Q: What does ωB97X-V give for the reactant complex of the gas-phase ligand exchange Mo(N(CH3)2)4 + AlCl3 → Mo(N(CH3)2)3Cl + Al(N(CH3)2)Cl2 (in the singlet electronic state) (remark: spin-contaminated)?
A: The Hirshfeld fragment charge (first reactant) is 0.28 e.

Q: What does ωB97X-D3(BJ) give for the product complex of the gas-phase protolysis MnCp2 + CH3OH → Mn(CH3O)Cp + CpH (sextet)?
A: The Hirshfeld fragment charge (first reactant) is 0.26 e and the net unpaired spin population on the atoms from the first reactant is 4.84.